DFT results

When the complex formed by N replacing O and F replacing O in monoclinic HfO2 (P2_1/c) (charge -1, spin 1/2, on the O site with 4 Hf at a mean 2.20 Å and the O site with 3 Hf at a mean 2.08 Å, about C1 symmetry, nucleus: F with 3 Hf at 2.17 to 2.29 Å, part of the defect, 2.17 Å from the atom with the most spin) is calculated with HSE06, the atomic spin population (Voronoi partitioning) is 0.010 electrons and the atomic p spin population ρp (PAW sphere) is 0.001 electrons.

We ran HSE06 on N replacing Si in zinc blende GeSi (an ordered alloy, charge 0, spin 1/2, about Td symmetry, nucleus: Ge with 4 Si at 2.40 to 2.41 Å, 7.05 Å from the atom with the most spin, mean of 12 alike) and found that its atomic spin population (Voronoi partitioning) is 0.001 electrons and its PAW-sphere s spin population of the atom is 0.001 electrons.